According to r2SCAN+rVV10, Sr3Al2Sn2 (Immm) has a density ρ of 4.17 g cm⁻³, an E_hull (compound itself excluded from the hull) of -19 meV per atom, a cohesive energy E_c of 3.52 eV per atom and a N(E_F) of 0.28 per eV per atom.

According to r2SCAN meta-GGA, BiMnS2Cl (Pnma) has a bulk modulus of 41 GPa.

At the r2SCANh level, Na3Ga3Te2O12 (Ia-3d) shows a static dielectric constant of 8.2.

At the r2SCAN+rVV10 level, KGe2N3 (Cmc2_1) shows a density ρ of 4.83 g cm⁻³, an E_hull (compound itself excluded from the hull) of -91 meV per atom and a cohesive energy E_c of 4.24 eV per atom.